Simulation summary

SOGGA11 run on epsilon1-tricopper germanide (No. 59), +1% uniaxial strain parallel to [100] finished: mean density of states in a window of roughly ±0.2 eV centred on E_F = 0.279 states/eV per atom